{"compound": "Σ17 [001](410) symmetric tilt grain boundary in CsCl-type RuAl", "method": "DFT-r2SCAN", "remark": "not checked against measurements; a lower structure may exist", "work of separation [J/m²]": 3.63}